| Compound | Space group | System | Functional | Remark | Result | observed |
|---|---|---|---|---|---|---|
| TlCuZrSe3 | Cmcm | (110) surface, 3.7 Å film | HISS+SOC | - | computed lowest direct bandgap 1.215 eV | - |
| cubic TiFeNiAl | No. 216 | neutral nickel-site vacancy, periodic cell with 32 atoms | MS-PBEl | doubtful: the cell, or its vacuum, may be too small for this result | maximum site-projected spin moment 1.156 μ_B | - |
| hexagonal ZrRh3Ge2 | No. 194 | - | vdW-DF3-opt1 | - | heat of formation -0.78 eV atom⁻¹ | - |
| tetragonal MnFe2PtNi2 | No. 99 | (110) surface, 5.6 Å thick layer | HISS | not the ground state; doubtful: the cells may be in different spin or electronic states, so their differences needn't come from the stated change | DOS within ~0.2 eV of E_F 0.166 states/eV per atom; spin polarisation in the vicinity of the Fermi level 32.83 %; maximum site-projected spin moment 4.429 μ_B | - |
| bcc chromium | - | (311) surface, 4.7 Å thick layer | r²SCAN | doubtful | work function Φ 3.79 eV | Cr (bcc, Im-3m): work function = 4.6 eV |
| ZrPtSi2 | Cmcm | - | HSE06 | - | DOS within ~0.2 eV of E_F 0.150 states/eV per atom | - |
| InGa3Al2P3Sb2As | P1 | - | PBEsol | - | alloy formation enthalpy from the R3 parent compounds In4Al2P3Sb2As and Ga4Al2P3Sb2As 13.01 meV per atom | - |
| trigonal Ba3Se2Po | No. 164 | neutral barium-site vacancy (next to 6 Se), periodic cell with 24 atoms | HSE06 | - | computed largest gap near E_F 2.396 eV; computed HOMO-LUMO gap 0.000 eV | - |
| inverse Heusler Fe2CoSi | No. 216 | (110) surface, 3.9 Å thick layer | HSE06 | - | computed electronic band gap 0.00 eV | - |
| Sc3CuAl2 | - | (101)-oriented film, slab thickness ca. 12 Å, Miller indices {310} referred to the underlying cubic lattice | HSE06 | - | DOS within ~0.2 eV of E_F 0.386 states/eV per atom | - |
| tetragonal TiAg5 | No. 123 | - | mBEEF | - | mean atomic volume 17.2 Å³/atom | - |
| trigonal Ba3LaFe2O9 | No. 164 | neutral oxygen-site vacancy (5-fold site), periodic cell with 30 atoms | HSE06 | - | total spin magnetic moment of the cell 14 μ_B; maximum site-projected spin moment 3.635 μ_B | - |
| ScPS4 (scandium thiophosphate) | - | titanium replacing scandium in a sheet, 1 out of 6 | PBEsol | - | E_vac − E_CBM 4.63 eV | - |
| Sc3Zn2Ga | P4/mmm | (110) surface, 7.0 Å film | SevenNet-l3i5 (machine-learned potential) | - | surface energy 0.90 J/m^2 | - |
| ErTl | Pm-3m | (110) surface, 5.3 Å film | PBEsol | doubtful | DOS within ~0.2 eV of E_F 4.205 states/eV per atom | - |
| monoclinic Ag4SiSe4 | No. 8 | cobalt replacing silver (site 2 of 3), 1 out of 16 | PBEsol | - | total spin magnetic moment of the cell 2.074 μ_B; maximum site-projected spin moment 1.593 μ_B | - |
| Ag2CdSiSSe3 | Cm | - | r²SCAN+D3(BJ)-ATM | - | mean atomic volume 24.4 Å³/atom | - |
| Rh2CoAl | - | (11-20)-oriented film, thickness: approx. 8 Å | r²SCAN | - | magnetization M 0.59 μ_B/atom | - |
| rhombohedral Co2PtNi2 | No. 166 | - | PET-OMat-S (machine-learned potential) | - | mean atomic volume 12.1 Å³/atom | - |
| Ir3RhSi4 | Pm | Ge substituting for Si (site 3 of 4), 1 in 16 | r²SCAN | - | lattice constant a 5.555 angstrom; lattice parameter b 3.215 angstrom; length of lattice vector c 6.306 angstrom; ⟨d_NN⟩ (dopant site, 8-fold coordination) 2.585 angstrom; ΔV_atom/V_atom 0.625 % | - |
| MgLaIr2Ge2 | P-3m1 | - | r²SCAN | - | bulk modulus 125 GPa | - |
| hexagonal LiBaAs | No. 187 | yttrium replacing barium, 1 out of 8 | DD-RSH-CAM | - | computed largest gap near E_F 0.607 eV; computed HOMO-LUMO gap 0.358 eV; total spin magnetic moment of the cell 1 μ_B; maximum site-projected spin moment 0.036 μ_B | - |
| TaAu5 | - | (10-10)-oriented film, t_film ≈ 13 Å, surface ∥ parent {11-20}_hex | LDA | - | DOS within ~0.2 eV of E_F 0.591 states/eV per atom | - |
| hexagonal GdPdSb | No. 186 | (10-10) surface, 3.9 Å thick layer | PBEsol | - | work function Φ 4.43 eV | - |
| tetragonal Y2PdGa | No. 123 | (110) surface, 12.4 Å thick layer | r²SCAN | - | surface energy 1.14 J/m^2 | - |
| orthorhombic CdZnS2 | No. 33 | - | PBEsol | - | mean atomic volume 21.8 Å³/atom | - |
| TaPd6Cu5 | Cmmm | (010) surface, 5.9 Å film | r²SCAN | - | surface energy 1.61 J/m^2 | - |
| tetragonal Rh2ZnIn5 | No. 84 | - | PBEsol | - | mean atomic volume 21.0 Å³/atom | - |
| cubic BaSrTiSnO6 | No. 216 | - | PBEsol | - | Θ_D (elastic) 566.4 K | - |
| D022 TaAl3 | I4/mmm | Li substituting for Al (site 1 of 2), 1 in 27 | HSE06 | - | DOS within ~0.4 eV of E_F 0.197 states/eV per atom | - |
| hexagonal HfTi6SiC4 | No. 187 | silver replacing titanium (site 2 of 3), 1 out of 24 | SCAN+rVV10 | - | DOS within ~0.4 eV of E_F 0.434 states/eV per atom | - |
| NbSi4C5 | I-4m2 | Ge substituting for C (site 2 of 3), 1 in 25 | HSE06 | - | DOS within ~0.4 eV of E_F 0.227 states/eV per atom | - |